Computed values

When the band of the Mo-O stretch of O bonded to Mo and Si (mixed with the Si-O stretch of O bonded to Mo and Si; one mode per cell) at the reacting site before the step O-MoCl4* + SiH4 → O-MoHCl3* + SiH3Cl (earlier: MoCl5 binds at O-H and loses Cl as HCl) on α-cristobalite SiO2(101) with 4.9 single silanols per nm² (1.6 nm² cell) is calculated with DFT (PBEsol), the ⟨d⟩ of the stretching bonds is 1.792 Å.
When the band of the Si-B stretch of BH2 bonded to two Si (one mode per cell) at the reacting site after the step BH3(g) → BH2* + H* (at neighbouring atoms of two dimers in one row (bare Si and bare Si)) on otherwise hydrogen-saturated 2×1 silicon (001) surface (lateral cell size 2.4 nm²) is calculated with rev-vdW-DF2 (remark: the product may have lower forms), the ⟨d⟩ of the stretching bonds is 1.928 Å.
When the band of the Hf-N stretch of N bonded to two C and Hf (mixed with the rock of CH3 bonded to N; 2 modes per cell) at the reacting site after the step N-H* + Hf(NMe2)4 → N-Hf(NMe2)3* + HNMe2 on β-Si3N4(10-10) with 4.5 NH2 and 4.5 NH per nm² (1.3 nm² cell) is calculated with rev-vdW-DF2 (remark: the product may have lower forms), the ⟨d⟩ of the stretching bonds is 2.067 Å.
When the band of the symmetric Ru-O stretch of O bonded to three Ru (4 modes per cell) on Ru(0001), with a quarter layer of O in hcp hollows (2×2) (1.0 nm² cell) is calculated with rev-vdW-DF2, the ⟨d⟩ of the stretching bonds is 2.010 Å.
When the band of the Ga-O stretch of OH bonded to Ga (2 modes per cell) at the reacting site after the step O-HfCl3* + H2O → O-HfCl2(OH)* + HCl (earlier: HfCl4 binds at O-H and loses Cl as HCl) on amorphous InGaZnO4 with 6.9 OH per nm² (1.2 nm² cell) is calculated with r²SCAN+rVV10 (remark: one small patch, and a learned potential made the glass; other bonds also changed, which the equation doesn't show; the product may have lower forms), the ⟨d⟩ of the stretching bonds is 1.812 Å and the bond-parallel Cartesian force constant k_∥ between the two bonded atoms is 17.3 eV/Å².
When the band of the Ge-H stretch of GeH bonded to three Ge (the lower in wavenumber of 2 such; 2 modes per cell) at the reacting site after the step Ge-H* + SiMe3(NMe2) → Ge-SiMe3* + HNMe2 on Ge(111):H with one H on every atop site (lateral cell size 1.2 nm²) is calculated with DFT (PBEsol) (remark: the product may have lower forms), the ⟨d⟩ of the stretching bonds is 1.557 Å.
We ran rev-vdW-DF2 on the band of the antisymmetric Mo-C stretch of C bonded to Mo and O (mixed with the skeletal bend at C bonded to Mo and O; 2 modes per cell) at the reacting site after the step Mo(CO)6 → Mo(CO)5* + CO* on clean W(110) surface (lateral cell size 1.1 nm²) (remark: the product may have lower forms) and found that its ⟨d⟩ of the stretching bonds is 2.042 Å.
We ran rev-vdW-DF2 on the band of the C-H stretch of CH2 bonded to C and Ga (mixed with the C-H stretch of CH3 bonded to C; the higher in wavenumber of 2 such; one mode per cell) at the reacting site after the step O-H* + GaEt3 → O-GaEt2* + C2H6 on hydroxyl-terminated monoclinic HfO2(-111) with 2.3 terminal and 2.3 bridged OH per nm² (lateral cell size 1.3 nm²) (remark: the product may have lower forms) and found that its ⟨d⟩ of the stretching bonds is 1.105 Å.
We ran rev-vdW-DF2 on the band of the O-H stretch of weakly hydrogen-bonded OH bonded to two Al (one mode per cell) at the reacting site after the step O-H* + SiPh(OMe)3 → O-SiPh(OMe)2* + MeOH on hydroxylated α-Al2O3(0001), with 15.3 bridging OH per nm² (1.4 nm² cell) (remark: the product may have lower forms) and found that its ⟨d⟩ of the stretching bonds is 0.971 Å.
When the band of the Al-Cl stretch of Cl bonded to Al and Rh (one mode per cell) at the reacting site after the step AlCl3 → AlCl2* + Cl* on clean Rh(111) surface (lateral cell size 1.0 nm²) is calculated with r²SCAN+rVV10 (remark: the product may have lower forms), the ⟨d⟩ of the stretching bonds is 2.237 Å, the bond-parallel Cartesian force constant k_∥ between the two bonded atoms is 6.6 eV/Å² and the fraction of the band's vibrational character from the assigned motion is 73 %.
When the band of the Mo-O stretch of O bonded to Mo and Zn (one mode per cell) at the reacting site after the step MoO2Cl2 → MoO2Cl* + Cl* on clean (10-10) facet of wurtzite ZnO (lateral cell size 1.3 nm²) is calculated with rev-vdW-DF2 (remark: the product may have lower forms), the ⟨d⟩ of the stretching bonds is 1.760 Å.
When the band of the symmetric C-H stretch of CH3 bonded to Ir (one mode per cell) at the reacting site after the step GaMe3 → GaMe2* + Me* on clean Ir(111) surface (lateral cell size 1.0 nm²) is calculated with rev-vdW-DF2 (remark: the product may have lower forms), the ⟨d⟩ of the stretching bonds is 1.102 Å.
When the band of the S-C stretch of CH2 bonded to C and S (one mode per cell) at the reacting site after the step EtSH → SEt* + H* (EtSH dissociates at a bond to H) on clean Cu(111) surface (lateral cell size 0.9 nm²) is calculated with rev-vdW-DF2 (remark: the product may have lower forms), the ⟨d⟩ of the stretching bonds is 1.866 Å.
We ran rev-vdW-DF2 on the band of the antisymmetric N-C stretch of CH3 bonded to N (mixed with the rock of CH3 bonded to N; 3 modes per cell) at the reacting site after the step O-H* + Hf(NMe2)4 → O-Hf(NMe2)3* + HNMe2 on 4H-SiC(0001) surface with each topmost Si atom terminated by one OH group (lateral cell size 1.0 nm²) (remark: an idealized termination; the product may have lower forms) and found that its ⟨d⟩ of the stretching bonds is 1.458 Å.
When the band of the symmetric Mo-B stretch of B bonded to four Mo (one mode per cell) at the reacting site after the step BH3 → BH2* + H* on clean Mo(110) surface (lateral cell size 1.1 nm²) is calculated with r²SCAN+rVV10 (remark: the product may have lower forms), the ⟨d⟩ of the stretching bonds is 2.349 Å and the bond-parallel Cartesian force constant k_∥ between the two bonded atoms is 5.5 eV/Å².
We ran DFT (PBEsol) on the band of the N-H stretch of NH bonded to three Ta (12 modes per cell) on θ-TaN(0001), with a full layer of NH in the places of the next N (lateral cell size 0.9 nm²) (remark: an idealized termination) and found that its ⟨d⟩ of the stretching bonds is 1.022 Å.
We ran r²SCAN+rVV10 on the band of the C-H stretch of CH3 bonded to N (the lower in wavenumber of 2 such; one mode per cell) at the reacting site after the step SiMe3(NMe2) → SiMe3* + NMe2* on bare InP(110) (1.5 nm² cell) (remark: the product may have lower forms) and found that its ⟨d⟩ of the stretching bonds is 1.105 Å and its bond-parallel Cartesian force constant k_∥ between the two bonded atoms is 26.2 eV/Å².
We ran rev-vdW-DF2 on the band of the O-H stretch of hydrogen-bonded OH bonded to two Zr (one mode per cell) at the reacting site after the step O-H* + HfCl4 → O-HfCl3* + HCl on (-111) facet of monoclinic ZrO2 hydroxylated to 4.5 bridging OH sites per nm² (lateral cell size 1.3 nm²) (remark: the product may have lower forms) and found that its ⟨d⟩ of the stretching bonds is 0.979 Å.